First-principles data

Task: estimate the PBEsol result for NiPd<sub>4</sub>In (space group Cmmm, orthorhombic).
Answer: electronic density of states near the Fermi level (within about 0.2 eV) 0.942 states/eV per atom, spin polarization around the Fermi energy -37.98 % and maximum spin magnetic moment on a single atom 0.437 μB

Q: What does PET-MAD-S 1.6 (machine-learned potential) give for RbGaHf<sub>2</sub>O<sub>6</sub> (space group P4/mmm, tetragonal)?
A: The V/N is 15 A^3/atom.